* OH-terminated α-cristobalite SiO2(101), 4.9 single SiOH/nm², reaction O-Mn(iPr-amd)* + H2O + H2O → O-Mn(OH)* + HiPr-amd + H2O (co-reactant's ligand exchange; following O-H* + Mn(iPr-amd)2 → O-Mn(iPr-amd)* + HiPr-amd; the grafted Mn is bonded to one O and one OH of the surface; iPr-amd = N,N'-diisopropylacetamidinato), in-plane supercell area 1.63 nm²: HSE06-D3(BJ)//r2SCAN+rVV10 (remark: not checked against measurements) co-adsorption energy of both molecules before reaction (negative if bound) -1.25 eV, reaction energy (from the separated reactants to the separated products) 0.78 eV, reaction energy (from the separated reactants to the separated products, at the best site found) 0.58 eV, reaction energy (from the separated reactants to the adsorbed products, before desorption) -1.37 eV, desorption energy of both gaseous products 2.14 eV